First-principles data

Crystal  Space group  Method  Calculated band gap [eV]
Ca2Pb3Bi2O2  P-4m2  r²SCAN+D3(BJ)  0.00